Calculated properties

With DFT-HSE06, we obtain for BeCdHgTe3 (P3m1, No. 156) a conduction-band effective mass of 0.10 m0.
With DFT-PBEsol, we obtain for CaPtO3 (Cmcm) a conduction-band effective mass of 1.03 m0.
Calculations on Ag2CdZrSSe3 (Amm2) with DFT-PBEsol yield a conduction-band effective mass of 0.65 m0.
With DFT (LDA), we obtain for NaAg3HfTe4 (P-43m, No. 215) a conduction-band effective mass of 0.42 m0.
Calculations on C6Al2Cl10N2S4 (P-1, No. 2) with r²SCAN+D4 (remark: doubtful) yield a conduction-band effective mass of 2.14 m0.
Calculations on Pb2NaCuS2F2 (P-4m2, No. 115) with DFT-HSE06 yield a conduction-band effective mass of 0.41 m0.
With DFT-HSE06, we obtain for a sheet of InSiTe3 a conduction-band effective mass of 0.34 m0.
Calculations on MgLaScO4 (Aem2, No. 39) (cell parameters taken from MgLaLuO4) with SCAN yield a conduction-band effective mass of 1.10 m0.
Calculations on AsNO (I212121, No. 24) with DFT (LDA) yield a conduction-band effective mass of 0.47 m0.
Calculations on ordered Hf0.75Ti0.25O2 (R-3m, No. 166) with DFT-PBEsol yield a conduction-band effective mass of 2.31 m0.
With DFT-r2SCAN, we obtain for ZnHfS3 (R-3) (at 6 GPa) a conduction-band effective mass of 0.74 m0.
With DFT-PBEsol, we obtain for Al3Sc2In2N7 (I4/mmm, No. 139) ((001) in-plane biaxial strain of +0.75%) a conduction-band effective mass of 0.29 m0.
Calculations on cubic SrSnO3 with AM05 yield a conduction-band effective mass of 0.20 m0.
With GAM, we obtain for ZnBr2 (I-42d, No. 122) a conduction-band effective mass of 0.37 m0.
Calculations on ScInPbCl6 (P312) with DFT-PBEsol yield a conduction-band effective mass of 3.20 m0.
Calculations on ordered MgS0.25Se0.75 (Pmm2, No. 25) with DFT (LDA) yield a conduction-band effective mass of 0.18 m0.
With DFT-PBEsol, we obtain for V2WO8 (Cmm2, No. 35) ((001) in-plane biaxial strain of +0.5%) a conduction-band effective mass of 0.75 m0.
With DFT-r2SCAN, we obtain for SrMg2As2O8 (P-3) a conduction-band effective mass of 0.47 m0.
With DFT-HSE06, we obtain for ordered Mg0.5Zn0.5Na2SiSe4 (Amm2, No. 38) a conduction-band effective mass of 0.23 m0.
With DFT-PBEsol, we obtain for AlB4N5 (I-4m2, No. 119) ((100)-plane biaxial strain: -1.5%, cell clamped out of plane) a conduction-band effective mass of 0.50 m0.
Calculations on PbZn3SSe3 (Pmm2, No. 25) (+0.5% strain applied along the [010] axis) with GLLB-SC yield a conduction-band effective mass of 0.30 m0.
Calculations on Ba2Al2O5 (P4/mmm, No. 123) (under 20 GPa pressure) with DFT-r2SCAN yield a conduction-band effective mass of 0.66 m0.
With mBJ, we obtain for MgCdZnHgTe4 (Pmm2) (-2% uniaxial strain along [010]) a conduction-band effective mass of 0.16 m0.
Calculations on Pb6STe5 (C2/m, No. 12) ((010) in-plane biaxial strain of +2%) with DFT-PBEsol yield a conduction-band effective mass of 0.12 m0.
With rVV10, we obtain for C18H16N4O2 (P-1) (remark: doubtful) a conduction-band effective mass of 4.77 m0.
With DFT-r2SCAN, we obtain for C18H16N2S4 (P-1, No. 2) a conduction-band effective mass of 1.06 m0.
With GFN1-xTB (tight binding), we obtain for SbB3N4 (Cm) (on the lattice of AlB3N4) (remark: doubtful: it relaxed to a cell whose proportions differ from the given one's by over 8%) a conduction-band effective mass of 1.20 m0.
Calculations on SrNiO3 (P63mc) (-2.25% biaxial strain in the (11-20) plane, other dimensions held) with DFT-r2SCAN (remark: doubtful) yield a conduction-band effective mass of 1.33 m0.
Calculations on SnTiO3 (Amm2) with DFT-r2SCAN yield a conduction-band effective mass of 1.11 m0.
Calculations on Ag2ReF6 (P-3m1) with DFT-PBEsol yield a conduction-band effective mass of 0.51 m0.
Calculations on wurtzite AlN (+3.38% [11-20]/[1-100] shear strain) with HLE17 yield a conduction-band effective mass of 0.33 m0.
With PBEsol+D3, we obtain for Rb2SBr4 (I4/mmm, No. 139) (+3% [100]/[001] shear strain) (remark: doubtful) a conduction-band effective mass of 0.60 m0.